DFT results

La(In) in cubic InAs in F-43m (neutral charge state) was studied in DFT-PBEsol (remark: from a small supercell, whose images affect the defect strongly), where its d(La–As) for the 4 closest As atoms equals 2.86 Å.